Simulation summary

| Compound | Space group | Case | Method | Remark | Result |
|---|---|---|---|---|---|
| barium strontium tantalum oxide BaSrTa2O6 | P4/mmm, #123 | - | HSE | - | average DOS within approximately ±0.2 eV of the Fermi level 0.176 states/eV per atom |
| C2H7N3O2 | P-1, #2 | under biaxial strain of +2.4% in the (010) plane | HSE06+D3 | - | theoretical minimum direct band gap 5.310 eV; E_strain 0.283 meV/atom; mean in-plane stress (negative in compression) 0.620 GPa |
| NbCo2Al3 intermetallic | P4/mmm, #123 | - | HSE | - | theoretical electronic band gap 0.0 eV |
| VAsO5 | P4/nmm, #129 | - | HSE06+D3 | - | density 3.807 g/cm^3; mean nearest-neighbour distance 1.650 angstrom; unit cell dimension a 6.382 angstrom; cell length c 4.409 angstrom; average distance from the As site to its 4 nearest neighbors 1.686 angstrom |
| samarium titanium iron nitride SmTi2FeN | P4/mmm, #123 | under 3 GPa pressure | PET-OMat-S (machine-learned potential) | - | average volume per atom 16 Å3/atom |
| Ta3Mo4 intermetallic | R3m, #160 | - | LDA | doubtful: it includes the strain energy of another functional's geometry | ΔEf -0.1 eV/atom |
| vanadium molybdenum carbide V5MoC4 | P4/m, #83 | - | r²SCAN | - | average volume per atom 10 Å3/atom |
| V2Mn4GeSi | I4mm, #107 | - | MACE-MPA-0 (machine-learned potential) | - | vt (polycrystal) 3.616 km/s; Debye temperature from elastic wave velocities 527.2 K |